* Mg₂Sc₂O₅ (P2₁/c): DFT-r2SCAN D_calc 3.91 g/cm³, E_compound − E_competing phases 59 meV per atom, crystal binding energy relative to isolated atoms 6.26 eV atom⁻¹
* CoC (cobalt monocarbide) (P6₃/mmc): r²SCAN+rVV10 D_calc 7.43 g/cm³, E_compound − E_competing phases 596 meV per atom, crystal binding energy relative to isolated atoms 5.75 eV atom⁻¹, density of states at the Fermi level 0.36 per eV per atom
* Be₃Bi₂P₄ (P2₁/m): r²SCAN+rVV10 D_calc 5.50 g/cm³, E_compound − E_competing phases 81 meV per atom, crystal binding energy relative to isolated atoms 3.65 eV atom⁻¹, density of states at the Fermi level 0.15 per eV per atom
* BaHgGe2O6 (P21/c): DFT-r2SCAN D_calc 5.56 g/cm³, E_compound − E_competing phases 81 meV per atom, crystal binding energy relative to isolated atoms 4.54 eV atom⁻¹
* MnPdGa₄ (P4₂/mmc): DFT-r2SCAN D_calc 7.48 g/cm³, crystal binding energy relative to isolated atoms 3.40 eV atom⁻¹, density of states at the Fermi level 0.316 per eV per atom
* MgCoSb2 (Pnma): r²SCAN+rVV10 D_calc 6.73 g/cm³, E_compound − E_competing phases 149 meV per atom, crystal binding energy relative to isolated atoms 3.22 eV atom⁻¹, density of states at the Fermi level 0.44 per eV per atom
* MoB₅ (molybdenum pentaboride) (Pmma), without spin polarization: DFT-r2SCAN D_calc 5.07 g/cm³, crystal binding energy relative to isolated atoms 6.25 eV atom⁻¹, density of states at the Fermi level 0.134 per eV per atom
* CoBTe₃ (P3̄m1): r²SCAN+rVV10 D_calc 6.78 g/cm³, E_compound − E_competing phases 100 meV per atom, crystal binding energy relative to isolated atoms 3.78 eV atom⁻¹, density of states at the Fermi level 0.31 per eV per atom
* Sc₂FeRh (Fm3̄m): DFT-r2SCAN D_calc 6.19 g/cm³, E_compound − E_competing phases 150 meV per atom, crystal binding energy relative to isolated atoms 5.00 eV atom⁻¹
* CoGa₂VTe₆ (P3̄m1): r²SCAN+rVV10 D_calc 6.21 g/cm³, E_compound − E_competing phases 58 meV per atom, crystal binding energy relative to isolated atoms 3.43 eV atom⁻¹, density of states at the Fermi level 0.37 per eV per atom
* Ti₃Cu₃Sb₄ (P2₁/c): r²SCAN+rVV10 D_calc 7.32 g/cm³, E_compound − E_competing phases 41 meV per atom, crystal binding energy relative to isolated atoms 4.16 eV atom⁻¹, density of states at the Fermi level 0.47 per eV per atom
* NaTi(CN₂)₂ (R3̄m): DFT-r2SCAN D_calc 2.70 g/cm³, E_compound − E_competing phases 106 meV per atom, crystal binding energy relative to isolated atoms 5.59 eV atom⁻¹